DFT results

V2HfMoS8 in Cmmm was studied in GGA-PBE, where its density of states within about 0.4 eV of the Fermi level equals 0.644 states/eV per atom, its spin polarisation near the Fermi level equals 16.78 % and its largest spin moment on one atom equals 0.896 μB. VTaN2 in #174 was studied in TPSS (remark: doubtful), where its density of states within about 0.4 eV of the Fermi level equals 0.244 states/eV per atom. Within PBE+D3(BJ), MoW2TaSe8 in #156 is found to have a density of states within about 0.4 eV of the Fermi level of 0.200 states/eV per atom. Mn3PtTe4 in C2/m (spins ferromagnetic) was studied in GGA-PBEsol, where its density of states within about 0.4 eV of the Fermi level equals 0.768 states/eV per atom, its spin polarisation near the Fermi level equals -26.80 % and its largest spin moment on one atom equals 3.492 μB. ScBa2Cu3O7 in Pmmm was studied in GGA-PBE (remark: doubtful), where its density of states within about 0.4 eV of the Fermi level equals 0.273 states/eV per atom. Within GFN1-xTB (tight binding), W3NbS8 in #187 is found to have a density of states within about 0.4 eV of the Fermi level of 0.257 states/eV per atom. Co2TaTiSi2 in #31 ([001] axis strained uniaxially by +0.5%) was studied in GGA-PBEsol, where its density of states within about 0.4 eV of the Fermi level equals 0.645 states/eV per atom, its energy relative to the unstrained cell equals 0.281 meV/atom and its uniaxial stress, positive in tension equals 1.429 GPa. Within GGA-PBE, CoFe5Se6 in #164 is found to have a density of states within about 0.4 eV of the Fermi level of 1.097 states/eV per atom, a spin polarisation near the Fermi level of -43.32 % and a largest spin moment on one atom of 2.384 μB. TiZrHfN3 in #187 (biaxial ε_∥ = -1%, (0001) plane) was studied in DFT-LDA, where its density of states within about 0.4 eV of the Fermi level equals 0.309 states/eV per atom. Within WC, Cu2SSe in #187 (at a pressure of 3 GPa) is found to have a density of states within about 0.4 eV of the Fermi level of 0.331 states/eV per atom. Within GGA-PBE, Ni4Pd4PtFe3 in #25 is found to have a density of states within about 0.4 eV of the Fermi level of 0.951 states/eV per atom, a spin polarisation near the Fermi level of -58.37 % and a largest spin moment on one atom of 3.201 μB. Within PBE+D3, In3SbBi2 in #25 (biaxial ε_∥ = +1%, (001) plane) (remark: doubtful) is found to have a density of states within about 0.4 eV of the Fermi level of 0.291 states/eV per atom and an energy relative to the unstrained cell of 1.091 meV/atom. Within GGA-PBE, Al6Cu2Ru in #69 (remark: doubtful) is found to have a density of states within about 0.4 eV of the Fermi level of 0.450 states/eV per atom. Within revTPSS, In5Ag7 in #44 ([100] axis strained uniaxially by +2.4%) is found to have a density of states within about 0.4 eV of the Fermi level of 0.260 states/eV per atom. Within GGA-PBE, GeSi14C in #156 ([11-20] axis strained uniaxially by +0.8%) is found to have a density of states within about 0.4 eV of the Fermi level of 0.067 states/eV per atom. RuO2 in Pa-3 (at 3 GPa) was studied in GGA-PBEsol, where its density of states within about 0.4 eV of the Fermi level equals 0.474 states/eV per atom.